| compound | space group | method | result |
|---|---|---|---|
| tetragonal HfFe4As2 | P4_2/mnm | r2SCAN | site moments (Hf) -0.20 μB; site moments (Fe) 2.59 μB |
| orthorhombic MoFe3Pt4 | Pmma | r2SCAN | site moments (Mo) -0.70 μB |